First-principles data

GW (G0W0 from HSE06) gives GeZrO3 [R3m] a theoretical band gap of 5.44 eV. vdW-DF3-opt2 gives CuAg2VS3Se [Cm] a ΔE_f of -0.47 eV atom⁻¹.